Q: What does SG4 give for triclinic Pd4AuIn (P-1)?
A: The volume per atom is 15.6 Å³/atom.

Task: estimate the Hartree-Fock+SOC result for rhombohedral SrPb3S4 (R-3m) (uniaxial strain ε = +1% along [1-100]).
Answer: volume per atom 29.7 Å³/atom